First-principles data

## spinel CuAl5S8
a learned potential, at 300 K with vibrations, on a structure that the potential relaxed and DFT didn't results
mean atomic volume at room temperature from a machine-learned force field with lattice vibrations: 17.56 A^3/atom

## (110)-oriented AlTiTaO6 surface [P4_2nm]
r2SCAN meta-GGA results
ionization potential (IP): 7.84 eV